DFT results

Te_P-doped InAlP₂ (P-4m2) at 1.56% site fraction, 3.4×10²⁰ Te/cm³, chemically ordered alloy, periodic neutral impurities, r2SCAN lattice of the undoped host, spin-orbit coupling neglected by r2SCAN (remark: not checked against measurements) => band velocity relative to the undoped band's (corrected for the array's band folding, at the Fermi surface) 0.99, spectral weight kept by the unfolded band (at the Fermi surface) 95 %, share of the band on Te (at the Fermi surface) 1.4 %, share of the band on the replaced atom before doping (at the Fermi surface) 0.6 %
2H-CdS (P6₃mc) doped with In at 6.25% of the Cd sites (1.2×10²¹ In per cm³), regular array of uncharged dopant atoms, r2SCAN+rVV10-optimized cell of the undoped host, spin-orbit effects omitted by HSE06 on r2SCAN geometries (remark: not checked against measurements; the mass is rough, as the band is strongly mixed) => band velocity relative to the undoped band's (corrected for the array's band folding, at the Fermi surface) 0.98